DFT results

Compound  System  Functional  Remark  Result
amorphous HfO2  Al on Hf's site, mean over sites  r²SCAN  the same calculation in HSE06 failed its lab check; a learned potential made the glass  transition level above valence band (0/-1) 0.41 eV
amorphous AlO (atomic ratio Al:O = 40:60)  N interstitial defect (Nᵢ), mean over sites  HSE  this method failed its lab check; a learned potential made the glass  transition level above valence band (+1/0) 1.77 eV; transition level below conduction band (+1/0) 3.70 eV; transition level above valence band (0/-1) 2.80 eV; transition level below conduction band (0/-1) 2.66 eV; transition level above valence band (-1/-2) 3.27 eV; transition level below conduction band (-1/-2) 2.19 eV